Computed values

According to HSE, TaWV4 (Cmmm) has a density of states within about 0.2 eV of the Fermi level of 1.034 states/eV per atom.